Formula  Symmetry  Method  Remark  Result
AlGaO8V2  No. 8  r2SCAN+rVV10  doubtful  hole effective mass m_h* harmonically averaged over directions 2.442 m_0
Sr2SiO4  I4/mmm  DFT (PBEsol)  -  hole effective mass m_h* harmonically averaged over directions 1.147 m_0; G_H 85.52 GPa; modulus of elasticity (Hill average) 213.4 GPa; C11 233.9 GPa; C12 94.95 GPa
Cl6CsFrTi  No. 216  optB86b-vdW  doubtful  hole effective mass m_h* harmonically averaged over directions 2.117 m_0
F6PdSr  No. 166  DFT (PBEsol)  doubtful  hole effective mass m_h* harmonically averaged over directions 4.870 m_0
CaBePH  P3m1  TASK  -  hole effective mass m_h* harmonically averaged over directions 0.496 m_0
ClF2K  No. 194  DFT (PBEsol)  doubtful  hole effective mass m_h* harmonically averaged over directions 3.264 m_0
K2TeCl4  I4/mmm  DFT (PBEsol)  -  hole effective mass m_h* harmonically averaged over directions 2.653 m_0; G_H 6.42 GPa; modulus of elasticity (Hill average) 16.35 GPa; C11 29.03 GPa; C12 6.92 GPa
Na2SnGeI6  R3  r2SCAN meta-GGA  -  hole effective mass m_h* harmonically averaged over directions 0.391 m_0; G_H 4.14 GPa; modulus of elasticity (Hill average) 10.34 GPa; C11 12.72 GPa; C12 5.07 GPa; C13 4.35 GPa
Ga2MnO3S  No. 1  DFT (PBEsol)  not the ground state; doubtful  hole effective mass m_h* harmonically averaged over directions 2.207 m_0
potassium tin tribromide (KSnBr3)  No. 161  HSE06 hybrid DFT  -  hole effective mass m_h* harmonically averaged over directions 0.488 m_0; G_H 2.63 GPa; modulus of elasticity (Hill average) 6.57 GPa; C11 9.51 GPa; C12 4.53 GPa; C13 2.35 GPa
As2Ga4PSb  No. 115  DFT (PBEsol)  -  hole effective mass m_h* harmonically averaged over directions 0.067 m_0; G_H 41.06 GPa; modulus of elasticity (Hill average) 102.4 GPa; C11 131.2 GPa; C12 24.31 GPa
Cu2Se5Y2Zn  No. 8  r2SCAN+SOC  doubtful  hole effective mass m_h* harmonically averaged over directions 1.185 m_0
AcRbSeTe  No. 160  BEEF-vdW  -  hole effective mass m_h* harmonically averaged over directions 0.606 m_0
CaSe6Sn4Sr  No. 12  DFT (PBEsol)  -  hole effective mass m_h* harmonically averaged over directions 0.128 m_0; G_H 27.17 GPa; modulus of elasticity (Hill average) 69.37 GPa; frequency of the highest optical mode at Γ in the computed cell 192.2 cm^-1; E_mix (ref. CaSn2Se3 and SrSn2Se3, both Immm) -0.690 meV per atom; Poisson's ratio from the Hill-averaged bulk and shear moduli 0.277
MgCdZn2Te4  P-42m  mBEEF  -  hole effective mass m_h* harmonically averaged over directions 0.299 m_0
RbK2Cu3As2  R-3m  r2SCAN+D4  -  hole effective mass m_h* harmonically averaged over directions 0.771 m_0
AlAuSSe  No. 24  SG4  -  hole effective mass m_h* harmonically averaged over directions 0.815 m_0
ordered Ba0.75Ca0.25Te  No. 65  DFT (PBEsol)  -  hole effective mass m_h* harmonically averaged over directions 0.345 m_0; G_H 18.85 GPa; modulus of elasticity (Hill average) 47.67 GPa; Poisson's ratio from the Hill-averaged bulk and shear moduli 0.265; longitudinal wave velocity of the polycrystalline aggregate 3.398 km s⁻¹
CsLiNaSb  No. 160  OFR2  -  hole effective mass m_h* harmonically averaged over directions 0.549 m_0
Au3NaTe4Ti  No. 215  SCAN  -  hole effective mass m_h* harmonically averaged over directions 0.269 m_0
Br3ClHgK2  No. 8  DFT (PBEsol)  doubtful  hole effective mass m_h* harmonically averaged over directions 1.275 m_0
Cd2Mg2SSe5Sn2  No. 8  r2SCAN+D3(BJ)-ATM  -  hole effective mass m_h* harmonically averaged over directions 0.453 m_0; E_mix (ref. MgCdSnS3 and MgCdSnSe3, both P3m1) 2.227 meV per atom
Br2LiTl  No. 63  WC  -  hole effective mass m_h* harmonically averaged over directions 0.694 m_0
Cd2GaLiS4  No. 121  TASK  -  hole effective mass m_h* harmonically averaged over directions 0.618 m_0
scandium tantalate (ScTaO4)  No. 14  LAK  -  hole effective mass m_h* harmonically averaged over directions 2.488 m_0
CN6Si2Y2  No. 71  SG4  -  hole effective mass m_h* harmonically averaged over directions 0.720 m_0
Mg2Pb4S5Se  Pmm2  r2SCAN meta-GGA  -  hole effective mass m_h* harmonically averaged over directions 0.370 m_0
As2BaCaLi2  No. 164  DFT-LDA  -  hole effective mass m_h* harmonically averaged over directions 0.170 m_0; G_H 36.29 GPa; modulus of elasticity (Hill average) 86.84 GPa; C11 102.6 GPa; C12 20.54 GPa
In5P3S3  No. 25  r2SCAN meta-GGA  doubtful  hole effective mass m_h* harmonically averaged over directions 1.348 m_0
AgAsTe2Y2  No. 119  mBEEF  -  hole effective mass m_h* harmonically averaged over directions 0.715 m_0
half-Heusler RhSbTi  -  WC  -  hole effective mass m_h* harmonically averaged over directions 0.692 m_0
InAl3As2SbP  Pm  TASK  -  hole effective mass m_h* harmonically averaged over directions 0.252 m_0